{"compound": "clean monoclinic HfO2(-111) substrate after WF6 adsorption", "system": "0.76 intact molecules per nm²", "method": "r2SCAN+rVV10", "remark": "at best metastable, as a reacted form is lower in r2SCAN+rVV10", "shortest F-Hf bond length between adsorbate and surface [Å]": 2.12, "shortest W-O bond length between adsorbate and surface [Å]": 1.83, "largest W-F bond length change upon adsorption [Å]": 0.303}